{"formula": "ordered Al0.25In0.75N", "sg": "P-43m, cubic", "xc": "RPA@r2SCAN", "energy of mixing from AlN and InN in the F-43m structure [meV/atom]": 35.23}